compound & system & theory & remark & IIR per cell (in-plane, x + y) [km/mol] \\
\hline
α-cristobalite SiO2(101) surface with 4.9 single silanol groups per nm² & band of the O-H stretch of weakly hydrogen-bonded OH bonded to Si (the lower in wavenumber of 2 such; one mode per cell) at the reacting site after the step O-SiMe3* + [AlMe2(OiPr)]2 → O-Al2Me3(OiPr)2* + SiMe4 (earlier: SiMe3(NMe2) binds at O-H and loses NMe2 as HNMe2), cell area 1.6 nm² & GGA-PBEsol & not checked against measurements; the product may have lower forms; rough, from few k-points & 510 \\